Compound	Symmetry	Method	Elastic stiffness coefficient c44 [GPa]	Voigt-Reuss-Hill Poisson ratio ν_VRH	Polycrystalline longitudinal elastic wave velocity v_l [km s⁻¹]	Shear sound speed (polycrystalline) [km s⁻¹]	θ_D from elastic constants [K]
PtZn8	I4/mmm	PET-OMAD-S (machine-learned potential)	28.40	0.413	3.723	1.435	201.7